At the DFT-r2SCAN level, Li<sub>4</sub>Tl<sub>3</sub>Sn (space group I4/mmm) shows a heat of formation of -0.27 eV atom⁻¹.
According to DFT-r2SCAN, Na3BS3 (space group C2/c) has an electron effective mass m<sub>e</sub>* at 13° from c of 1.6 m_0, an effective mass of electrons at an angle of 13° to the normal of the (100) plane of 1.9 m_0 and an electron effective mass along the b axis of 2.0 m_0.
According to DFT-HSE06, C<sub>15</sub>H<sub>15</sub>Br<sub>2</sub>NO<sub>4</sub> (space group P-1) has a calculated energy band gap of 4.03 eV.
According to DFT-r2SCAN, cesium pentatitanate (space group C2/m) has an average electron effective mass of 2.80 m_0.
According to r2SCAN+U shifted to the HSE06 gap, Na<sub>3</sub>Co(AsO<sub>4</sub>)(CO<sub>3</sub>) (space group P2<sub>1</sub>) has a refractive index n<sub>b</sub> at 589 nm of 1.63, a refractive index at 589 nm for light polarized at 4° to a of 1.67 and a principal refractive index at 589 nm (axis nearly normal to the ab plane) of 1.71.
At the DFT-r2SCAN level, CaPdCuP2 (space group I-4m2) shows an absorption cross section per unit volume of a small sphere in water from 400 to 700 nm of 14 μm²/μm³ and an absorption cross section per unit volume of a small sphere in water from 700 to 1350 nm of 10 μm²/μm³.
According to DFT-r2SCAN, AgPdAuF<sub>6</sub> (space group P4<sub>2</sub>nm) has a F 2p PDOS per atom integrated over occupied states of 5.6 and a mean energy of the filled fluorine 2p states measured from the valence band edge of -4.54 eV.
According to DFT-r2SCAN, La<sub>2</sub>AuZn<sub>3</sub> (space group Fmmm) has a Zn 3d PDOS per atom integrated over occupied states of 9.9 and a zinc 3d band centre (filled states only, Fermi level at zero) of -7.36 eV.